Simulation summary

## trigonal HgTe6Zn5 (space group P3m1)
SevenNet-l3i5 (machine-learned potential) results
remark: without LO-TO splitting
highest optical phonon frequency at Γ: 174 1/cm